DFT results

r2SCAN gives EuRhTeO6 (P-31c) a net spin moment of 0.7 Bohr magnetons per atom.
r2SCAN gives RhMn8Nb3 (P3m1) a net spin moment of 0.0 Bohr magnetons per atom.